compound & system & theory & e²Qq/h (¹⁴N) [MHz] & atomic spin population (Voronoi partitioning) [electrons] \\
\hline
GaN & Mn–As complex (Mn$_{Ga}$–As$_{N}$), charge -1, spin 5/2, about C3v symmetry, nucleus: N with 4 Ga at 1.96 to 1.99 Å, 2.68 Å from the atom with the most spin & r2SCAN on HSE06 geometries & 0.11 & 0.048 \\
beta-Si$_{3}$N$_{4}$ & Hg substituting for Si (Hg$_{Si}$), charge -1, spin 1/2, about Cs symmetry, nucleus: N with 2 Si at 1.68 to 1.69 Å and 1 Hg at 2.16 Å, with the most spin & r2SCAN on HSE06 geometries & 4.35 & 0.420 \\
zinc blende BN & Mg–Be complex (Mg$_{B}$–Be$_{B}$), charge -1, spin 1/2, about Cs symmetry, nucleus: N with 3 B at 1.50 to 1.52 Å and 1 Mg at 1.85 Å, 2.96 Å from the atom with the most spin & r2SCAN on HSE06 geometries & -3.02 & 0.038 \\
AlN & N–Si complex (N$_{i}$–Si$_{Al}$), charge +1, spin 1/2, about Cs symmetry, nucleus: N with 1 N at 1.35 Å and 3 Al at 1.88 to 1.96 Å, 1.35 Å from the atom with the most spin & r2SCAN on HSE06 geometries & -4.41 & 0.318 \\